First-principles data

wurtzite Si0.5Ge0.5 was studied in LDA, where its Debye temperature from elastic wave velocities equals 459.6 K.